RbBrF (space group I4/mmm); r2SCAN; G_H 8.80 GPa; isotropic Young's modulus in the Voigt–Reuss–Hill (VRH) scheme 23.36 GPa; elastic stiffness coefficient c11 33.80 GPa; elastic stiffness coefficient c12 14.52 GPa; elastic stiffness coefficient c13 11.79 GPa; elastic stiffness coefficient c33 66.65 GPa
HfZr5VSb2 (space group Amm2); MACE-MPA-0 (machine-learned potential); G_H 49.07 GPa; isotropic Young's modulus in the Voigt–Reuss–Hill (VRH) scheme 127.3 GPa; Γ-point frequency of the computational cell's topmost phonon branch 202.9 1/cm; excess enthalpy over a mechanical mixture of P-62m Zr6VSb2 and P-62m Hf6VSb2 8.789 meV/atom; Hill-averaged Poisson ratio 0.297; longitudinal wave speed c_L in a polycrystal 4.629 km/s
K3H2F (space group P-3m1); HSE06; G_H 13.07 GPa; isotropic Young's modulus in the Voigt–Reuss–Hill (VRH) scheme 31.85 GPa; elastic stiffness coefficient c11 35.98 GPa; elastic stiffness coefficient c12 9.81 GPa; elastic stiffness coefficient c13 10.93 GPa; elastic stiffness coefficient c33 34.64 GPa
Fe2CoPtNi2 (space group P4mm); MACE-MPA-0 (machine-learned potential); G_H 72.97 GPa; isotropic Young's modulus in the Voigt–Reuss–Hill (VRH) scheme 193.9 GPa; elastic stiffness coefficient c11 307.7 GPa; elastic stiffness coefficient c12 83.54 GPa; elastic stiffness coefficient c13 170.1 GPa; elastic stiffness coefficient c33 239.7 GPa
KNa2Au3P2 (space group R-3m); PBEsol; G_H 14.14 GPa; isotropic Young's modulus in the Voigt–Reuss–Hill (VRH) scheme 37.48 GPa; elastic stiffness coefficient c11 51.24 GPa; elastic stiffness coefficient c12 26.42 GPa; elastic stiffness coefficient c13 24.70 GPa; elastic stiffness coefficient c33 70.73 GPa
Bi3Sb3S4Te5 (space group P1); PET-OMAD-S+D3(BJ) (machine-learned potential); G_H 22.12 GPa; isotropic Young's modulus in the Voigt–Reuss–Hill (VRH) scheme 56.96 GPa; Hill-averaged Poisson ratio 0.288
Cr4Fe8Al3Ga (space group P-43m); MACE-MPA-0 (machine-learned potential); G_H 46.69 GPa; isotropic Young's modulus in the Voigt–Reuss–Hill (VRH) scheme 126.4 GPa; Γ-point frequency of the computational cell's topmost phonon branch 347.3 1/cm; excess enthalpy over a mechanical mixture of F-43m CrFe2Al and F-43m CrFe2Ga 2.699 meV/atom; Hill-averaged Poisson ratio 0.354
Cu4Si2SeS5 (space group Cm); PET-OMAD-S (machine-learned potential); G_H 34.98 GPa; isotropic Young's modulus in the Voigt–Reuss–Hill (VRH) scheme 92.49 GPa; Γ-point frequency of the computational cell's topmost phonon branch 539.0 1/cm; excess enthalpy over a mechanical mixture of Cmc21 Cu2SiS3 and Cmc21 Cu2SiSe3 2.103 meV/atom; Hill-averaged Poisson ratio 0.322; longitudinal wave speed c_L in a polycrystal 5.549 km/s
Mg2PtAl (space group P6_3/mmc); PET-OMAD-S (machine-learned potential); G_H 47.27 GPa; isotropic Young's modulus in the Voigt–Reuss–Hill (VRH) scheme 120.9 GPa; elastic stiffness coefficient c11 172.6 GPa; elastic stiffness coefficient c12 84.43 GPa; elastic stiffness coefficient c13 44.30 GPa; elastic stiffness coefficient c33 141.3 GPa
BaSrW2O8 (space group I-4m2); PBEsol; G_H 18.29 GPa; isotropic Young's modulus in the Voigt–Reuss–Hill (VRH) scheme 49.87 GPa; elastic stiffness coefficient c11 112.0 GPa; elastic stiffness coefficient c12 21.59 GPa; elastic stiffness coefficient c13 36.32 GPa
LuAlTa2O8 (space group P2); MACE-MPA-0 (machine-learned potential); G_H 63.53 GPa; isotropic Young's modulus in the Voigt–Reuss–Hill (VRH) scheme 170.7 GPa; Γ-point frequency of the computational cell's topmost phonon branch 799.3 1/cm; Hill-averaged Poisson ratio 0.343; longitudinal wave speed c_L in a polycrystal 5.670 km/s; aggregate shear-wave velocity V_S 2.769 km/s
Ge2SnTe4 (space group C2/m); SevenNet-0 (machine-learned potential); G_H 11.43 GPa; isotropic Young's modulus in the Voigt–Reuss–Hill (VRH) scheme 30.35 GPa; Hill-averaged Poisson ratio 0.327; longitudinal wave speed c_L in a polycrystal 2.772 km/s; aggregate shear-wave velocity V_S 1.404 km/s; Debye temperature from elastic constants 148.1 K
Nb5VMo6Si4 (space group C2); PET-MAD-S 1.6 (machine-learned potential); G_H 117.1 GPa; isotropic Young's modulus in the Voigt–Reuss–Hill (VRH) scheme 289.6 GPa; Γ-point frequency of the computational cell's topmost phonon branch 331.7 1/cm; excess enthalpy over a mechanical mixture of R32 V3Mo3Si2 and R32 Nb3Mo3Si2 12.04 meV/atom; Hill-averaged Poisson ratio 0.236; longitudinal wave speed c_L in a polycrystal 6.427 km/s
MgZnSi2P4 (space group I-4); r2SCAN; G_H 46.78 GPa; isotropic Young's modulus in the Voigt–Reuss–Hill (VRH) scheme 118.7 GPa; elastic stiffness coefficient c11 132.2 GPa; elastic stiffness coefficient c12 59.22 GPa; elastic stiffness coefficient c13 67.13 GPa; elastic stiffness coefficient c33 120.2 GPa
Mo3W3Ir4Ni2 (space group Imm2); MACE-MPA-0 (machine-learned potential); G_H 92.02 GPa; isotropic Young's modulus in the Voigt–Reuss–Hill (VRH) scheme 250.8 GPa; Γ-point frequency of the computational cell's topmost phonon branch 172.8 1/cm; excess enthalpy over a mechanical mixture of P-6m2 Mo3Ir2Ni and P-6m2 W3Ir2Ni -2.408 meV/atom; Hill-averaged Poisson ratio 0.363; longitudinal wave speed c_L in a polycrystal 5.082 km/s
CsCo2P2 (space group I4/mmm); MACE-MPA-0 (machine-learned potential); G_H 32.02 GPa; isotropic Young's modulus in the Voigt–Reuss–Hill (VRH) scheme 81.09 GPa; elastic stiffness coefficient c11 110.6 GPa; elastic stiffness coefficient c12 41.18 GPa; elastic stiffness coefficient c13 39.94 GPa; elastic stiffness coefficient c33 70.25 GPa